Calculated properties

| Formula | System | Functional | Remark | Mean abs(C_Q) of In-115 over all sites [MHz] | Mean absolute ¹¹⁵In quadrupolar coupling constant C_Q over the 8 sites coordinated by 5 O atoms [MHz] | Mean absolute ¹¹⁵In quadrupolar coupling constant C_Q over the 15 sites coordinated by 6 O atoms [MHz] |
|---|---|---|---|---|---|---|
| amorphous InGaZnO4 | 24 In atoms, pristine, quenched model 8 | HSE06 on r²SCAN geometries | such values missed their lab check, which had only other elements; a learned potential made the glass | 241 | 289 | 207 |